Simulation summary

DFT (r2SCAN) predicts that a (101)-oriented surface of Cu2SSe [P-4m2, No. 115] has an E_surf of 0.49 J m⁻².
DFT (r2SCAN) gives a (11-20)-oriented surface of CoFe4Ga2 [R-3m, No. 166] an E_surf of 1.89 J m⁻².
r2SCAN+rVV10 predicts that a (012)-oriented surface of LiO3Sb [Pnna, No. 52] has an E_surf of 1.48 J m⁻².
r2SCAN+rVV10 gives a (221)-oriented surface of AgHf6Hg [Pm-3, No. 200] an E_surf of 2.20 J m⁻².
r2SCAN+U+rVV10 predicts that the (011) surface of Ni(NO3)2 [P21/c] has an E_surf of 0.38 J m⁻².
r2SCAN+rVV10 gives the (100) surface of Sn2TeSe [P21/c] an E_surf of 0.25 J m⁻².
r2SCAN+rVV10 gives a (10-11)-oriented surface of BiCsO2 [R-3, No. 148] an E_surf of 0.30 J m⁻².
DFT (r2SCAN) predicts that the (20-25) surface of Ac2B15 [R-3m] has an E_surf of 1.87 J m⁻².
DFT (r2SCAN) predicts that a (1-12)-oriented surface of Al4O11Y4 [P1, No. 1] has an E_surf of 1.53 J m⁻².
DFT (r2SCAN) gives the (11-1) surface of Li4Sr2CaSi2N6 [Cm] (remark: may be polar) an E_surf of 0.93 J m⁻².
DFT (r2SCAN) gives a (211)-oriented surface of chalcopyrite AlAs2In an E_surf of 0.87 J m⁻².
DFT (r2SCAN) gives the (111) surface of Mg4Ni4RuRh3In4 [P-43m] (no spin) an E_surf of 1.68 J m⁻².
DFT (r2SCAN) gives a (210)-oriented surface of CsFPb26Se26 [Fm-3m, No. 225] an E_surf of 0.27 J m⁻².
r2SCAN+rVV10 predicts that the (111) surface of CaY3MgInSe8 [Pmn21] has an E_surf of 0.67 J m⁻².
r2SCAN+rVV10 predicts that a (10-17)-oriented surface of B2HfMgO6 [R-3, No. 148] has an E_surf of 1.20 J m⁻².
DFT (r2SCAN) predicts that the (10-11) surface of LaP [P63/mmc] has an E_surf of 0.89 J m⁻².
DFT (r2SCAN) gives a (100)-oriented surface of N3OZr4 [Pm-3m, No. 221] an E_surf of 1.48 J m⁻².
DFT (r2SCAN) predicts that the (001) surface of Li32ScHf15N31 [Cm] has an E_surf of 0.50 J m⁻².
DFT (r2SCAN) gives the (2-1-12) surface of U4Zr5C9 [P-31m] an E_surf of 2.03 J m⁻².
r2SCAN+rVV10 predicts that a (100)-oriented surface of As5Mg2Sn2Tl [C222, No. 21] (remark: may be polar) has an E_surf of 0.76 J m⁻².
DFT (r2SCAN) gives a (20-21)-oriented surface of AsNaSr [P-62m, No. 189] an E_surf of 0.71 J m⁻².
DFT-PBEsol predicts that a (01-12)-oriented surface of BaHf2N3 [P-3m1, No. 164] has an E_surf of 1.11 J m⁻².
DFT (r2SCAN) gives a (001)-oriented surface of AsCs3O [Cm, No. 8] (remark: perhaps lowered by a distortion) an E_surf of 0.21 J m⁻².
DFT (r2SCAN) predicts that the (170) surface of TbFeAl2 [Cmcm] has an E_surf of 1.39 J m⁻².